First-principles data

crystal & space group & system & method & remark & energy measured from that of the Cm ordering with an unlike-pair fraction of 54% [meV atom⁻¹] \\
\hline
AlGaB$_{2}$N$_{4}$ & P1, No. 1 & ordered P1 structure with 58% unlike-atom pairs & DFT-PBE & doubtful: it includes the strain energy of another functional's geometry & -86.79 \\